Computed values

Ta2Si [I4/mcm], Ta-Si divacancy by r2SCAN + transition-state theory with r2SCAN vibrations (remark: this method missed its lab check on diffusion in compounds) => lg D of the migrating defect in the [001] direction (c axis), D in cm² s⁻¹, 300 °C -9.7
adatom of aluminum on the Al–Ni-terminated (211) facet of NiAl in the CsCl structure, without surface reconstruction by RPBE + transition-state theory with r2SCAN vibrations (remark: the same calculation in r2SCAN missed its lab check on pure metals' adatoms) => lg D_defect (D in cm²/s, 300 °C, along [01-1]) -11.3, log10 of the surface mass-transport diffusivity δD (cm³/s) at 100 °C along [01-1], stoichiometric crystal -28.7, log10 of the surface mass-transport diffusivity δD (cm³/s) at 300 °C along [01-1], stoichiometric crystal -21.8, log10 of the surface mass-transport diffusivity δD (cm³/s) at 400 °C along [01-1], stoichiometric crystal -19.9
adsorbed Si atom on Ca/Si-terminated CaSi(001) (CrB type), without surface reconstruction by r2SCAN + transition-state theory with r2SCAN vibrations (remark: this method missed its lab check on pure metals' adatoms; uses lower magnetic states in which it wasn't relaxed; this ideal face wouldn't be stable in equilibrium) => lg D_defect (D in cm²/s, 300 °C, along [100]) -15.1, log10 of the surface mass-transport diffusivity δD (cm³/s) at 100 °C along [100], stoichiometric crystal -33.0, log10 of the surface mass-transport diffusivity δD (cm³/s) at 300 °C along [100], stoichiometric crystal -24.5, log10 of the surface mass-transport diffusivity δD (cm³/s) at 400 °C along [100], stoichiometric crystal -22.2
Mo vacancy on Al/Mo-terminated A15 Mo3Al(100), unreconstructed surface, lowest-energy termination by r2SCAN + transition-state theory with r2SCAN vibrations (remark: this method missed its lab check on pure metals' adatoms; a lower path may exist; may include the magnetism of the slab's underside; uses lower magnetic states in which it wasn't relaxed; this ideal face wouldn't be stable in equilibrium) => log₁₀ D for surface migration of the defect along the slower of two orthogonal directions at 300 °C (D in cm²/s) -26.7, decadic logarithm of δD in cm³ s⁻¹ for mass transport by surface diffusion at 100 °C along the slower of two mutually perpendicular surface axes, with the crystal at stoichiometry -62.4, decadic logarithm of δD in cm³ s⁻¹ for mass transport by surface diffusion at 300 °C along the slower of two mutually perpendicular surface axes, with the crystal at stoichiometry -43.7, decadic logarithm of δD in cm³ s⁻¹ for mass transport by surface diffusion at 400 °C along the slower of two mutually perpendicular surface axes, with the crystal at stoichiometry -38.5
tetragonal Al3V [I4/mmm, no. 139], v_V center, D0₂₂ phase by r2SCAN + transition-state theory with r2SCAN vibrations (remark: this method missed its lab check on diffusion in compounds; uses lower magnetic states in which it wasn't relaxed) => log₁₀(Dd / cm² s⁻¹) of the defect itself at 300 °C, perpendicular to the c axis -32.9
Co adatom on Si-terminated fluorite CoSi2(311), unreconstructed surface, lowest-energy termination by r2SCAN + transition-state theory with r2SCAN vibrations (remark: this method missed its lab check on pure metals' adatoms; its lowest form is Si vacancy plus Si adatom plus Co adatom; the vibrations may not be converged with the k-points; a lower path may exist; the vibrations' electronic state is unsure; this ideal face wouldn't be stable in equilibrium) => log10 of the defect diffusivity perpendicular to [0-11] in cm²/s at 300 °C -16.5, base-10 logarithm of the surface mass-transport coefficient δD in cm³ s⁻¹ across [0-11] at 100 °C, stoichiometric material -41.2, base-10 logarithm of the surface mass-transport coefficient δD in cm³ s⁻¹ across [0-11] at 300 °C, stoichiometric material -30.4, base-10 logarithm of the surface mass-transport coefficient δD in cm³ s⁻¹ across [0-11] at 400 °C, stoichiometric material -27.4
silicon adatom on a (001)-oriented, Si-terminated surface of MnP-structure RhSi, unreconstructed surface, lowest-energy termination by RPBE + transition-state theory with r2SCAN vibrations (remark: the same calculation in r2SCAN missed its lab check on pure metals' adatoms; its lowest form is Si vacancy plus 2 × Si adatom; a lower path may exist; a lower form of the defect may exist; this ideal face wouldn't be stable in equilibrium) => log10 of the defect diffusivity perpendicular to [010] in cm²/s at 300 °C -11.6
tetragonal CuAl2 [I4/mcm, no. 140], V_Al center by RPBE + transition-state theory with r2SCAN vibrations (remark: the same calculation in r2SCAN missed its lab check on diffusion in compounds) => log₁₀(Dd / cm² s⁻¹) of the defect itself at 300 °C, perpendicular to the c axis -6.9